First-principles data

Q: What does hybrid DFT (HSE06) give for a neutral zinc-site vacancy in SrAg2Zn in R3m (32 atoms per supercell, pure elements as reference) (remark: doubtful: it includes the strain energy of another functional's geometry)?
A: The formation enthalpy is 0.66 eV.

Q: What does DFT (r2SCAN) give for vanadium-site manganese in VRh3 in Pm-3m (1-in-8 replacement)?
A: The density of states within about 0.4 eV of the Fermi energy is 0.733 states/eV per atom, the spin polarization near the Fermi level is 7.81 %, the M_tot per cell is 4.046 μB and the maximum site-projected spin moment is 4.006 μB.

Task: estimate the DFT (PBEsol) result for Al6Sb5As in P-62m.
Answer: volume 22.3 Å^3/atom

Q: What does OFR2 give for a neutral carbon interstitial in BaSr2Mg in C2/m (32 atoms per supercell, pure elements as reference) (remark: doubtful: it includes the strain energy of another functional's geometry)?
A: The formation enthalpy is 1.27 eV.